{"compound": "U2LiK3Te6", "space_group": "C2/m", "method": "r2SCAN+rVV10", "volume [Å³ per atom]": 35}
{"compound": "RuTi2B2", "space_group": "P4/mbm", "method": "r²SCAN", "elastic constant (C11) [GPa]": 557, "elastic constant (C12) [GPa]": 96.2, "elastic constant (C13) [GPa]": 135, "elastic constant (C33) [GPa]": 436, "elastic constant (C44) [GPa]": 203, "elastic constant (C66) [GPa]": 201}
{"compound": "Cd2P3I", "space_group": "C2/c", "method": "r²SCAN", "elastic constant (C11) [GPa]": 96.1, "elastic constant (C12) [GPa]": 45.1, "elastic constant (C13) [GPa]": 23.9, "elastic constant (C22) [GPa]": 96.4, "elastic constant (C23) [GPa]": 29.3, "elastic constant (C33) [GPa]": 85.2}
{"compound": "In2RhCaBa", "space_group": "P4/mmm", "method": "r²SCAN", "states at the Fermi level [per eV per atom]": 0.65}
{"compound": "Ru6Nb5Ge", "space_group": "Immm", "method": "r²SCAN", "mean Bader charge (Nb) [e]": 1.14, "mean Bader charge (Ru) [e]": -0.96, "mean Bader charge (Ge) [e]": 0.07}
{"compound": "C13H16N2O5", "space_group": "P-1", "method": "HSE06", "theoretical least direct gap [eV]": 3.45, "theoretical band gap with spin-orbit coupling [eV]": 3.45}
{"compound": "ZnRhBa2N", "space_group": "P4/mmm", "method": "r2SCAN+rVV10", "interband ε2 (3 eV)": 5.5, "interband ε2 (5 eV)": 4.7}
{"compound": "LaSe2F", "space_group": "Pm", "method": "r2SCAN+rVV10", "bulk modulus [GPa]": 41}
{"compound": "C13H10Cl2O3", "space_group": "P-1", "method": "r2SCAN+rVV10 shifted to the HSE06 gap", "refractive index at long wavelengths": 1.80, "electronic permittivity": 3.24, "refractive index at 589 nm": 1.86, "birefringence at long wavelengths": 0.380, "birefringence at 589 nm": 0.456, "Abbe number": 17}
{"compound": "NiCu4Zn5", "space_group": "P4/mmm", "method": "r²SCAN", "mean Bader charge (Ni) [e]": -0.26, "mean Bader charge (Cu) [e]": -0.17, "mean Bader charge (Zn) [e]": 0.18}
{"compound": "IrNiZn2O6", "space_group": "P2_1/c", "method": "r2SCAN+U", "largest spin moment within a sphere [μB]": 1.65, "best other order less best altermagnet [meV per magnetic atom]": -8.7}
{"compound": "SnScH", "space_group": "P-6m2", "method": "r²SCAN", "plasma frequency [eV]": 5.62, "rms Fermi velocity [×10⁵ m/s]": 9.49, "resistivity times mean free path [×10⁻¹⁶ Ω m²]": 15.1, "lowest plasma frequency [eV]": 2.62, "highest plasma frequency [eV]": 6.63, "resistivity times mean free path along best axis [×10⁻¹⁶ Ω m²]": 10.9}